Simulation summary

DFT-LDA gives a sheet of GaSe an EA of 4.03 eV.
rev-vdW-DF2 gives a two-dimensional structure of Sc₂Se₃ (parallel-stacked bilayer, Se on top of Se) an EA of 5.13 eV.